low-density a-InGaZnO4 (ρ = 5.24 g/cm³), O atom (bonded to 1 In, 1 Ga and 2 Zn; 2.83 Å from the defect) at interstitial H (charge -1; as a hydroxyl; nearest metals Ga at 2.5 Å, In at 2.6 Å, In at 2.8 Å, In at 2.8 Å and In at 3.1 Å) by LAK on r²SCAN geometries (remark: such values missed their lab check; a learned potential made the glass; metals trap two of the electrons, and in HSE06 such forms are almost never as stable as charge +1) → ¹⁷O NMR quadrupolar coupling parameter C_Q 2.98 MHz